Computed values

Crystal & Case & Theory & Bader net atomic charge of the reacting Cu at the saddle point [e] & Bader net atomic charge of the reacting Hf at the saddle point [e] & Bader net atomic charge of the reacting Cl at the saddle point [e] \\
\hline
clean (111) facet of Cu & reaction HfCl4 → HfCl3* + Cl* at a full inhibitor layer of (dimethylamino)dimethyl(octyl)silane (bound by SiMe2(nOct)(NMe2) → SiC12H28N* + ½ H2; 1.3 per nm²), less one molecule per cell,, cell footprint 1.48 nm² & r²SCAN+rVV10 & 0.12 & 2.18 & -0.60 \\